TiGeSb (P4/nmm), (100) surface, 7.4 Å film
functional: DFT-LDA
work function: 4.28 eV

TaNbWVO8 (Pm)
functional: DFT-LDA
net magnetic moment: 0.12 μB per atom